At the r2SCAN+rVV10 level, DyH2 (111) on MgO2H2 (0001) shows a shortest film–substrate distance of 1.66 Å and a potential step due to the interface dipole of 1.27 eV.

At the r2SCAN+rVV10 level, Pt (111) on cubic CdS (111)B, coincidence cell 2 shows a shortest film–substrate distance of 2.39 Å and a potential step due to the interface dipole of 0.505 eV.